hydroxylated monoclinic HfO2(-111), with 2.3 terminal OH and 2.3 bridging OH per nm², reaction Ru(tmm)(CO)3 → RuC7H6O3* (in which the surface's O-H bond parts; Ru(tmm)(CO)3 = tricarbonyl(trimethylenemethane)ruthenium) at a full inhibitor layer of (dimethylamino)trimethylsilane (bound by SiMe3(NMe2) + H* → SiC3H9* + C2H7N; 3.1 per nm²), 1.31 nm² cell, gas at 10 Pa / transition-state theory on rev-vdW-DF2//r2SCAN+rVV10 (remark: not checked against measurements; a higher saddle may lie on the way; other bonds change too; with estimated vibrations) / log10 of the reverse rate constant in s⁻¹ (250 °C): 10.6